Computed values

1. γ-InSe (R3m) with As on 2% of the Se sites (3.4×10²⁰ cm⁻³), bulk layered crystal, periodic array of neutral dopants, site beside 3 In (in its layer's lower half, along z), at the undoped r2SCAN+rVV10 lattice, site symmetry 3m, no spin-orbit coupling: LAK on r2SCAN+rVV10 geometries (remark: not checked against measurements; another form is close in energy, and other methods may prefer it) free-hole count per dopant 1
2. SiGe (F-43m) with Be on 6.25% of the Si sites (1.5×10²¹ cm⁻³), ordered alloy, periodic array of neutral dopants, at the undoped r2SCAN lattice, no spin-orbit coupling: DFT-r2SCAN (remark: not checked against measurements) free-hole count per dopant 2
3. carbon-doped GaAlAs2 (P-4m2) with [C_As] = 1.4×10²¹ cm⁻³ (6.25% of that sublattice), ordered alloy, neutral dopants in a periodic supercell, undoped r2SCAN lattice parameters, without SOC: TASK on r2SCAN geometries (remark: not checked against measurements) free-hole count per dopant 1
4. S-site-doped 2H-MoS2 (P63/mmc) with an atomic ratio Sb/(S + Sb) of 2.08% (7.7×10²⁰ cm⁻³), layered bulk, periodic dopants (q = 0), undoped r2SCAN+rVV10 cell, w/o SOC: TASK on r2SCAN+rVV10 geometries (remark: not checked against measurements; one dopant per cell can't show mixed charge states) free-hole count per dopant 1
5. GaAs (F-43m) with Sn on 6.25% of the As sites (1.4×10²¹ cm⁻³), periodic array of neutral dopants, at the undoped r2SCAN lattice, no spin-orbit coupling: DFT-r2SCAN (remark: not checked against measurements) free-hole count per dopant 1
6. CdTe (space group F-43m) doped with 4.5×10²⁰ cm⁻³ Li occupying 3.12% of the Cd sublattice, non-SOC calculation, ordered array of charge-neutral dopants, undoped r2SCAN+rVV10 cell parameters: TASK on r2SCAN geometries (remark: not checked against measurements) free-hole count per dopant 1